DFT results

Crystal & Space group & Theory & Crystallographic density D$_{x}$ [g/cm3] & ΔE vs. competing phases [meV per atom] & Cohesive energy per atom [eV atom⁻¹] \\
\hline
Zn$_{2}$As$_{2}$O$_{7}$ & P2$_{1}$/c, #14 & r2SCAN meta-GGA & 4.88 & 4 & 4.07 \\
Na$_{3}$VS$_{3}$O$_{12}$ & R$\bar{3}$, #148 & r2SCAN meta-GGA & 2.92 & -2 & 4.59 \\